crystal  space group  method  BSE binding energy of the lowest singlet exciton [eV]  energy of the first bright exciton relative to the lowest singlet exciton [meV]  energy of the first non-dark singlet exciton relative to the lowest singlet [meV]  total oscillator strength of the lowest bright exciton [per nm³]  lowest bright exciton oscillator strength for optimally polarised light [per nm³]  exciton singlet–triplet splitting [meV]
GeTe2S8O18F6  P-1  the Bethe-Salpeter equation (on r2SCAN's bands)  1.455  0.000  0.000  0.31  0.9  1681.9